Simulation summary

We ran DFT-r2SCAN on RaOsF6 in R-3m and found that its electron density-of-states effective mass is 16 mₑ, its effective DOS N_c (T = 300 K) is 1.6e+21 cm^-3, its energy offset of the next same-spin conduction band is 0.00 eV, its spin splitting between the conduction band edges is 2.29 eV, its effective mass of holes is 22 mₑ and its hole DOS mass m_dh is 16 mₑ.
We ran DFT-r2SCAN on IrMn2Ni in I-4m2, no. 119 and found that its Mn 3d PDOS per atom integrated over occupied states is 5.6, its normalized first moment of the occupied Mn 3d projected density of states about E_F is -3.08 eV, its Ni 3d PDOS per atom integrated over occupied states is 8.8, its normalized first moment of the occupied Ni 3d projected density of states about E_F is -1.98 eV, its Ir 5d PDOS per atom integrated over occupied states is 8.2 and its normalized first moment of the occupied Ir 5d projected density of states about E_F is -3.23 eV.
We ran r2SCAN+rVV10 on C7H8Br2Pd in Pnma, no. 62 and found that its energy offset between the first and second valence bands is 0.00 eV.
When AgO8S2Sr in P-1, no. 2 is calculated with DFT-r2SCAN, the S–O nearest-neighbor distance is 1.46 Å, the Ag–O nearest-neighbor distance is 2.19 Å and the Sr–O nearest-neighbor distance is 2.69 Å.